tetragonal InTi (101) in No. 123 was studied in RPBE, where its DFT-RPBE adsorption energy E_ads of H equals -0.60 eV, its RPBE-calculated adsorption energy E_ads for OH equals -1.22 eV and its DFT-RPBE adsorption energy of atomic hydrogen minus that of OH equals 0.62 eV. Within RPBE, tetragonal AlLiO2 (110) in No. 122 is found to have a DFT-RPBE adsorption energy E_ads of H of 0.36 eV. Within RPBE, orthorhombic CaIn2Pd (010) in No. 63 is found to have a DFT-RPBE adsorption energy E_ads of H of 0.10 eV. The (01-12) surface of Sc3Sb2Se in P-3m1 was studied in RPBE, where its DFT-RPBE adsorption energy E_ads of H equals 0.43 eV, its DFT-RPBE adsorption energy E_ads of N equals 0.42 eV and its RPBE adsorption energy of H relative to that of N equals 0.01 eV. Within RPBE, L21 Cu2InTi (110) (slab: large) is found to have a DFT-RPBE adsorption energy E_ads of H of -0.49 eV, a RPBE-calculated adsorption energy E_ads for OH of -1.178 eV and a DFT-RPBE adsorption energy of atomic hydrogen minus that of OH of 0.69 eV. hexagonal Mo15S19 (10-10) in No. 176 was studied in RPBE, where its DFT-RPBE adsorption energy E_ads of H equals 0.16 eV. cubic Al2CNb4 (111) in No. 227 was studied in RPBE, where its DFT-RPBE adsorption energy E_ads of H equals -0.976 eV. tetragonal GaNb4Ni (211) in No. 124 was studied in RPBE, where its DFT-RPBE adsorption energy E_ads of H equals -0.84 eV. tetragonal Nb7Ta in No. 139 was studied in RPBE, where its DFT-RPBE adsorption energy E_ads of H equals -0.80 eV, its DFT-RPBE adsorption energy E_ads of Cl equals -2.12 eV and its RPBE adsorption energy of H relative to that of Cl equals 1.32 eV. tetragonal C2NTi6 (210) in No. 136 was studied in RPBE, where its DFT-RPBE adsorption energy E_ads of H equals -1.27 eV. The (001) surface of Fe4CoSiB2 in I4/mcm was studied in RPBE, where its DFT-RPBE adsorption energy E_ads of H equals -0.29 eV, its DFT-RPBE adsorption energy E_ads of S equals -2.11 eV and its RPBE adsorption energy of H relative to that of S equals 1.82 eV. Nd4Mg7Ge6 in C2/m was studied in RPBE (remark: −0.82 eV on another face), where its DFT-RPBE adsorption energy E_ads of H equals -0.58 eV. tetragonal Hf3Si2 in No. 127 was studied in RPBE, where its DFT-RPBE adsorption energy E_ads of H equals -1.07 eV. orthorhombic MnPd2 (210) in No. 62 was studied in RPBE, where its DFT-RPBE adsorption energy E_ads of H equals -0.31 eV, its DFT-RPBE adsorption energy E_ads of N equals 0.52 eV and its RPBE adsorption energy of H relative to that of N equals -0.823 eV. hexagonal AgErSn (10-12) in No. 186 was studied in RPBE, where its DFT-RPBE adsorption energy E_ads of H equals -0.49 eV, its RPBE-calculated adsorption energy E_ads for OH equals -1.81 eV and its DFT-RPBE adsorption energy of atomic hydrogen minus that of OH equals 1.32 eV. orthorhombic Mg5Pd6Y in No. 65 was studied in RPBE, where its DFT-RPBE adsorption energy E_ads of H equals -0.288 eV, its RPBE-calculated adsorption energy E_ads for CO equals -0.75 eV and its DFT-RPBE adsorption energy of atomic hydrogen minus that of CO equals 0.46 eV. Within RPBE, tetragonal Pd8Pu (301) in No. 139 is found to have a DFT-RPBE adsorption energy E_ads of H of -0.45 eV. Within RPBE, orthorhombic CGaNb3 (130) in No. 63 is found to have a DFT-RPBE adsorption energy E_ads of H of -1.12 eV. Within RPBE, rhombohedral C3Sc2Ta2 (0001) in No. 166 is found to have a DFT-RPBE adsorption energy E_ads of H of -1.03 eV, a DFT-RPBE adsorption energy E_ads of N of -1.61 eV and a RPBE adsorption energy of H relative to that of N of 0.58 eV. orthorhombic HoIrSi (101) in No. 62 was studied in RPBE, where its DFT-RPBE adsorption energy E_ads of H equals -0.73 eV, its DFT-RPBE adsorption energy E_ads of S equals -2.32 eV and its RPBE adsorption energy of H relative to that of S equals 1.59 eV. Within RPBE, rhombohedral Hf4N5Nb (01-18) in No. 166 (slab: large) is found to have a DFT-RPBE adsorption energy E_ads of H of -1.168 eV. Within RPBE, tetragonal As5La9O5 (001) in No. 85 is found to have a DFT-RPBE adsorption energy E_ads of H of -0.34 eV. Within RPBE, Rh3CuZn4 in I4/mmm is found to have a DFT-RPBE adsorption energy E_ads of H of -0.33 eV and a RPBE-calculated adsorption energy E_ads for OH of 0.13 eV. Within RPBE, the (11-20) surface of GdCo3B2 in P6/mmm (slab: large) is found to have a DFT-RPBE adsorption energy E_ads of H of -1.093 eV.